Calculated properties

PBEsol+D3(BJ) run on rhombohedral ordered Hg0.2Zn0.8S0.6Te0.4 (space group R3m), (11-20) slab, thickness t = 6.1 Å finished: IP = 5.50 eV
TASK run on Rb2UO4 (space group I4/mmm), (100) surface, 10.8 Å film finished: IP = 2.95 eV
r2SCAN run on rhombohedral K1 S2 Sc1 (space group R-3m), (11-20) slab, thickness t = 7.6 Å finished: IP = 4.94 eV
PBEsol run on ScCuOS (space group R-3m), (11-20) surface, 7.2 Å film finished: IP = 4.90 eV